First-principles data

We ran HSE06 on hexagonal Ti2NP [P63/mmc] and found that its density of states within about 0.2 eV of the Fermi energy is 0.198 states/eV per atom, its Voigt–Reuss–Hill shear modulus is 145.5 GPa, its VRH Young's modulus is 357.8 GPa, its C11 is 359.4 GPa, its C12 is 125.3 GPa and its C13 is 148.2 GPa.
When HfZrSbP [R3m] is calculated with PBEsol+SOC, the density of states within about 0.2 eV of the Fermi energy is 0.126 states/eV per atom.
We ran PBEsol+U on LaMn2GeSi [I4mm] and found that its density of states within about 0.2 eV of the Fermi energy is 0.634 states/eV per atom, its spin polarisation near the Fermi level is -10.50 % and its largest single-site spin moment (m_max) is 1.895 μB.
We ran vdW-DF-C09 on orthorhombic Ta3Sn [Cmcm] and found that its density of states within about 0.2 eV of the Fermi energy is 0.852 states/eV per atom.
When rhombohedral LuLaO2 [R-3m] is calculated with r²SCAN, the density of states within about 0.2 eV of the Fermi energy is 0.185 states/eV per atom, the ħω_p (directional average) is 3.225 eV, the free-carrier plasma energy in the ab plane is 3.800 eV, the c-axis Drude plasma frequency is 1.525 eV, the direction-averaged resistivity scaling figure of merit (ρ0λ) is 30.48 10⁻¹⁶ Ω m² and the in-plane ρ0 × λ (⊥ c) is 22.03 10⁻¹⁶ Ω m².
When rhombohedral CoNiGe4 [R-3m] is calculated with HSE06, the density of states within about 0.2 eV of the Fermi energy is 0.199 states/eV per atom.
We ran r2SCAN+SOC on CrB-type YGe and found that its density of states within about 0.2 eV of the Fermi energy is 0.457 states/eV per atom and its average vF is 4.959 10⁵ m/s.
We ran HSE06 on rhombohedral V2PtC [R3m] and found that its density of states within about 0.2 eV of the Fermi energy is 0.523 states/eV per atom, its average vF is 3.890 10⁵ m/s, its Voigt–Reuss–Hill shear modulus is 129.4 GPa, its VRH Young's modulus is 335.7 GPa, its C11 is 445.1 GPa and its C12 is 176.3 GPa.
We ran LDA (VWN) on tetragonal SrY3Zn2 [P4/mmm] and found that its density of states within about 0.2 eV of the Fermi energy is 1.463 states/eV per atom.
When Hf2PdSb3 [P-4m2] is calculated with PBEsol, the density of states within about 0.2 eV of the Fermi energy is 0.534 states/eV per atom.
When tetragonal Zr2InMg [P4/mmm] is calculated with WC, the density of states within about 0.2 eV of the Fermi energy is 0.923 states/eV per atom and the average vF is 3.119 10⁵ m/s.
When hexagonal SrPtP [P63/mmc] is calculated with PBEsol+SOC, the density of states within about 0.2 eV of the Fermi energy is 0.530 states/eV per atom.
We ran WC on CaF2-type CoSi2 (uniaxial strain ∥ [111]: -2%) and found that its density of states within about 0.2 eV of the Fermi energy is 0.340 states/eV per atom and its average vF is 7.450 10⁵ m/s.
When tetragonal IrCuZnSn [I-4m2] is calculated with LDA, the density of states within about 0.2 eV of the Fermi energy is 0.383 states/eV per atom and the average vF is 4.707 10⁵ m/s.
When PtZrSe3Te [P3m1] (on the lattice of HfZrSe3Te) is calculated with r2SCAN+rVV10, the density of states within about 0.2 eV of the Fermi energy is 0.125 states/eV per atom.
When tetragonal ZrPt5Sb [P4/mmm] is calculated with mBEEF, the density of states within about 0.2 eV of the Fermi energy is 0.481 states/eV per atom.
When CaYSeS [R3m] (+2.4% shear strain between [0001] and [1-100]) is calculated with r²SCAN, the density of states within about 0.2 eV of the Fermi energy is 0.350 states/eV per atom, the average vF is 6.250 10⁵ m/s, the E_strain is 2.613 meV/atom and the shear stress component is 1.509 GPa.
When Pt5Al [P-62m] is calculated with r2SCAN-L, the density of states within about 0.2 eV of the Fermi energy is 0.953 states/eV per atom.
We ran optB88-vdW on tetragonal Ba2Ag [I4/mcm] (lattice fixed to that of Ca2Ag) and found that its density of states within about 0.2 eV of the Fermi energy is 1.023 states/eV per atom.
We ran LDA on Ti2Sn [I4/mmm] and found that its density of states within about 0.2 eV of the Fermi energy is 1.079 states/eV per atom and its average vF is 1.869 10⁵ m/s.
When rhombohedral Ta2AlC [R3m] (lattice fixed to that of Ta2InC) is calculated with r²SCAN, the density of states within about 0.2 eV of the Fermi energy is 0.349 states/eV per atom and the average vF is 5.565 10⁵ m/s.
We ran r2SCAN+rVV10 on tetragonal Fe2Co3Pd [P4mm] (lattice fixed to that of Fe2Co3Ni) and found that its density of states within about 0.2 eV of the Fermi energy is 0.571 states/eV per atom, its spin polarisation near the Fermi level is -52.87 % and its largest single-site spin moment (m_max) is 2.908 μB.
We ran rev-vdW-DF2 on trigonal TiTaGaC [P-3m1] (lattice fixed to that of HfTaGaC) and found that its density of states within about 0.2 eV of the Fermi energy is 0.344 states/eV per atom.
When trigonal ScPd2Mg2 [P-3m1] is calculated with revTPSS, the density of states within about 0.2 eV of the Fermi energy is 0.556 states/eV per atom.
We ran r²SCAN on hexagonal LuInGa [P-6m2] and found that its density of states within about 0.2 eV of the Fermi energy is 0.363 states/eV per atom and its average vF is 7.116 10⁵ m/s.
When tetragonal In2Au4AsBi [I4/mmm] is calculated with HSE06 (remark: doubtful: it relaxed to a cell whose proportions differ from the given one's by over 8%), the density of states within about 0.2 eV of the Fermi energy is 0.306 states/eV per atom.
We ran optB88-vdW on tetragonal TiV4Mo3 [P4/mmm] and found that its density of states within about 0.2 eV of the Fermi energy is 1.310 states/eV per atom.
When orthorhombic PtSi (under biaxial strain of +3% in the (100) plane, other dimensions fixed) is calculated with r²SCAN, the density of states within about 0.2 eV of the Fermi energy is 0.249 states/eV per atom, the E_strain is 34.11 meV/atom and the ⟨σ∥⟩ (tension positive) is 11.04 GPa.
When trigonal VReS3Se [P3m1] (lattice fixed to that of WReS3Se) is calculated with r2SCAN+D3(BJ) (remark: doubtful: the cells may be in different spin or electronic states, so their differences needn't come from the stated change), the density of states within about 0.2 eV of the Fermi energy is 0.553 states/eV per atom.
When A15 V3Au ((001)-plane biaxial strain: +1.2%) is calculated with HSE06 (remark: doubtful: the average over energy may be far from the value at the Fermi level itself, and can even change the other way), the density of states within about 0.2 eV of the Fermi energy is 0.768 states/eV per atom.
We ran r²SCAN on MgRuGa [Pmmm] (+2.4% biaxial strain in the (100) plane, other dimensions held) and found that its density of states within about 0.2 eV of the Fermi energy is 0.644 states/eV per atom, its average vF is 4.302 10⁵ m/s, its E_strain is 13.73 meV/atom and its ⟨σ∥⟩ (tension positive) is 4.590 GPa.
We ran LAK on cubic Ru3Si [Fm-3m] and found that its density of states within about 0.2 eV of the Fermi energy is 0.607 states/eV per atom, its average vF is 2.803 10⁵ m/s, its spin polarisation near the Fermi level is 72.11 % and its largest single-site spin moment (m_max) is 2.109 μB.